Computed values

Formula & Space group & System & Method & Result \\
\hline
Ca2 N2 Sr1 & P-3m1 & (11-20) surface, 9.8 Å thick film & GGA-PBEsol & electron affinity (EA) 2.14 eV \\
Cr3 Fe1 & R-3m & - & PBEsol+DMFT & long-time d-shell moment in the paramagnet (maximum over sites) 1.041 μB; maximum equal-time d-shell moment 2.012 μB; quasiparticle mass renormalisation 1.878 \\